Simulation summary

We ran r²SCAN on a (01-11) slab of Pd-In-Ga compound Pd2In2Ga in P-3m1, No. 164 and found that its surface energy is 1.0 J/m2.
We ran r²SCAN on the (10-14) rhombohedral Ca3O5Si surface (remark: perhaps lowered by a distortion) and found that its surface energy is 1.6 J/m2.